Computed values

* CdBeS2 (Pna21, orthorhombic): HSE06 hybrid DFT ΔH_f -0.95 eV atom⁻¹
* germanium diselenide (GeSe2) (Fdd2, orthorhombic): Boltzmann equation in r2SCAN r2SCAN BTE coherent share of κ_lat at room temperature 33.00 %, lattice thermal conductivity anisotropy ratio κ_max/κ_min at room temperature (BTE, r2SCAN) 2.27, lowest principal lattice thermal conductivity at room temperature from the phonon Boltzmann equation with r2SCAN force constants 0.25 W/(m·K), r2SCAN average phonon linewidth-to-frequency ratio at room temperature 4.6 %, average lattice thermal conductivity at room temperature (r2SCAN) 0.42 W/(m·K)
* CaPd2Au4 (I4/mmm): r2SCAN meta-GGA shear modulus of elasticity 35 GPa, Young's modulus 95 GPa
* K3Sr2SbO6 (C2/m, monoclinic): r2SCAN meta-GGA bulk elastic modulus 69 GPa